Calculated properties

gaseous Zn(OSiMe3)2⁻, doublet, anion of: bis(trimethylsiloxo)zinc
functional: ωB97X-D3(BJ)
shortest Zn-O distance (center to ligand): 1.910 Å
longest Zn-O distance (center to ligand): 1.917 Å
O-Zn-O angle: 110 degrees

gaseous Zn(OEt)2⁺, doublet, cation of: diethoxozinc
functional: ωB97X-D3(BJ)
shortest Zn-O distance (center to ligand): 1.744 Å
longest Zn-O distance (center to ligand): 1.893 Å
O-Zn-O angle: 172 degrees

gaseous Zn(acac)2(NH2Me), acac: acetylacetonato
functional: PBE0-D3(BJ)
shortest Zn-O distance (centre to ligand): 1.968 Å
longest Zn-O distance (centre to ligand): 2.067 Å
Zn-N distance (centre to ligand): 2.109 Å
intrinsic atomic orbital charge on the central Zn: 1.52 e
Bader charge on the central Zn: 1.38 e

gaseous [Zn(OtBu)2]2
functional: PBE0-D3(BJ)
shortest Zn-O distance (centre to ligand): 1.792 Å
longest Zn-O distance (centre to ligand): 1.974 Å
intrinsic atomic orbital charge on the central Zn: 1.46 e
Bader charge on the central Zn: 1.28 e
distance between the two central atoms: 2.880 Å

gaseous Zn(O2CH)⁻, singlet, rearranged, anion of: (formato)zinc
functional: ωB97X-D3(BJ)
shortest Zn-O distance: 2.181 Å

gaseous Zn(acac)2⁻, doublet, anion of: bis(acetylacetonato)zinc
functional: ωB97X-D3(BJ)
shortest Zn-O distance (center to ligand): 1.903 Å
longest Zn-O distance (center to ligand): 2.033 Å
smallest O-Zn-O angle: 90 degrees
largest O-Zn-O angle: 115 degrees